Simulation summary

According to PBE+D3(BJ), a 2D form of monoclinic Bi₃SbTe₆ (No. 8) (1 layer) (remark: doubtful) has a hole mass (harmonic mean over directions) of 0.463 m_e.
At the r2SCAN meta-GGA level, orthorhombic Hf₄Ti₂SiGeO₁₆ (No. 47) shows a hole mass (harmonic mean over directions) of 1.851 m_e.
According to DFT (PBEsol), monoclinic LaYTaNbO₈ (No. 3) has a hole mass (harmonic mean over directions) of 1.855 m_e and an energy of mixing from LaYTa2O8 and LaYNb2O8 in the P2 structure of -0.464 meV/atom.
According to DFT (PBE), orthorhombic Tl₂Ga₂Se₂TeS (No. 42) (remark: doubtful: the gap is so narrow that the bands may be inverted) has a hole mass (harmonic mean over directions) of 0.409 m_e.
At the optB88-vdW level, a 2D form of orthorhombic SnSe (No. 62) (4 layers) (remark: doubtful) shows a hole mass (harmonic mean over directions) of 0.387 m_e.
At the WC level, trigonal GaBP₂ (No. 156) shows a hole mass (harmonic mean over directions) of 0.324 m_e.
At the r2SCAN meta-GGA level, alpha-CsPbI3 (Pm-3m) shows a hole mass (harmonic mean over directions) of 0.153 m_e.
According to r2SCAN+rVV10, rhombohedral InGaSe₃ (No. 160) has a hole mass (harmonic mean over directions) of 0.691 m_e.
According to revTPSS, a 2D form of monoclinic Zr₂SSe₃ (No. 8) (3 layers) has a hole mass (harmonic mean over directions) of 0.201 m_e.
According to PBE+D3(BJ), In3Se2S (Cm) has a hole mass (harmonic mean over directions) of 0.147 m_e.
According to LAK, monoclinic Li₂TaNbO₆ (No. 5) has a hole mass (harmonic mean over directions) of 1.610 m_e.
At the LAK level, rhombohedral Ag₆BiSbSe₆ (No. 146) shows a hole mass (harmonic mean over directions) of 0.511 m_e.
At the DFT (PBEsol) level, orthorhombic MgHfZrO₅ (No. 38) (remark: doubtful) shows a hole mass (harmonic mean over directions) of 1.066 m_e.
At the r2SCAN meta-GGA level, a 2D form of Pb₈SeS₇ shows a hole mass (harmonic mean over directions) of 0.191 m_e.
According to DFT (PBEsol), triclinic In₆Al₄As₈SbP (No. 1) has a hole mass (harmonic mean over directions) of 0.090 m_e and an energy of mixing from In3Al2As4Sb and In3Al2As4P in the Cm structure of 1.421 meV/atom.
According to r2SCAN meta-GGA, LiAgTa2O6 (R32) has a hole mass (harmonic mean over directions) of 1.920 m_e, a shear modulus (Hill average) of 80.86 GPa, a Young's modulus (Hill average) of 208.4 GPa, a highest zone-centre vibration of the computed cell of 917.1 cm⁻¹, a Poisson's ratio (Hill average) of 0.289 and a longitudinal speed of sound in a polycrystal of 5.732 km/s.
According to DFT (PBE), monoclinic Sn₂Ge₄Se₃Te₃ (No. 8) (remark: doubtful: the gap is so narrow that the bands may be inverted) has a hole mass (harmonic mean over directions) of 0.086 m_e.
At the DFT (PBEsol) level, trigonal Mg₃Si₂GeN₆ (No. 157) (remark: doubtful) shows a hole mass (harmonic mean over directions) of 0.865 m_e.
At the PBE+D3(BJ) level, triclinic Ca₈P₂SbAsI₄ (No. 2) shows a hole mass (harmonic mean over directions) of 0.580 m_e and an energy of mixing from Ca4PAsI2 and Ca4PSbI2 in the C2/m structure of 3.590 meV/atom.
At the rev-vdW-DF2 level, Se2S7 (P1) (remark: doubtful) shows a hole mass (harmonic mean over directions) of 0.583 m_e.
According to GLLB-SC, a 2D form of Mo₄TeSeS₆ has a hole mass (harmonic mean over directions) of 0.620 m_e.
At the PBE+D3(BJ) level, hexagonal MoW₃O₈ (No. 187) shows a hole mass (harmonic mean over directions) of 0.494 m_e.
According to r2SCAN meta-GGA, orthorhombic ScTaN₂O (No. 65) (remark: doubtful) has a hole mass (harmonic mean over directions) of 0.660 m_e.
According to DFT (PBE), orthorhombic Ta₂VNbO₁₀ (No. 38) (remark: doubtful) has a hole mass (harmonic mean over directions) of 2.903 m_e.